Formula, Symmetry, Case, Method, Remark, "Vertical PL energy, valence band hole captured by the defect at q = 0 [eV]", Vertical photoionisation energy for hole release from charge state +1 [eV]
monoclinic hafnia, #14, "Ruᵢ, net spin 1 μB at charge +1 and 0 μB at charge 0", DD-r2SCAN, the host also self-traps holes; such values missed their lab check, 3.55, 5.43